Computed values

We ran RPBE + transition-state theory with a kT/h prefactor on O-vacancy defect near the interface between GeO2 and Ge(001) (1.9 Å into the amorphous GeO2 from interface 1, total charge 0, reaction: Ge-Ge + H2O → Ge-OH + H-Ge) (remark: one path at one site in one model; may include a change elsewhere in the stack; not checked against measurements) and found that its common logarithm of the forward rate coefficient in s⁻¹, with zero-point correction, at 125 °C is -6.1 and its common logarithm of the forward rate coefficient in s⁻¹, with zero-point correction, at 400 °C is 1.9.